Computed values

Task: estimate the r2SCAN+rVV10 result for B1-phase GaN with Be occupying 8.33% and Zr occupying 8.33% of cation sites (stress-free, one quasi-random Ga40Be4Zr4N48 cell) (remark: this method missed its lab check).
Answer: energy above the wurtzite phase 703.2 meV per formula unit